DFT results

AlBNP (P3m1, trigonal)
functional: DFT-PBEsol
formation energy per atom: -0.6 eV atom⁻¹

Pt3Cu5 (Cmmm)
functional: DFT-r2SCAN
formation energy per atom: -0.2 eV atom⁻¹

Hg2Ga2S3Te (Pm, monoclinic)
functional: DFT-HSE06
remark: doubtful: it includes the strain energy of another functional's geometry
formation energy per atom: -0.3 eV atom⁻¹

BaCa3Mg4P4H4 (I4mm, tetragonal)
functional: PET-OMAD-S (machine-learned potential)
formation energy per atom: -0.8 eV atom⁻¹

CuAg2Sn4 (C2/m, monoclinic)
functional: optPBE-vdW
formation energy per atom: 0.0 eV atom⁻¹

Li5PO (P4/mmm, tetragonal)
functional: DFT-r2SCAN
formation energy per atom: -1.2 eV atom⁻¹

MnCr2GeS6 (R3, rhombohedral), R3 atomic arrangement with 38% mixed pairs
functional: PET-OMat-S (machine-learned potential)
formation energy per atom: -0.5 eV atom⁻¹

chalcopyrite ZnSiP2 (I-42d, tetragonal)
functional: r2SCAN+D3(BJ)
remark: doubtful: it includes the strain energy of another functional's geometry
formation energy per atom: -0.4 eV atom⁻¹
measured: formation enthalpy -123.9 kJ/mol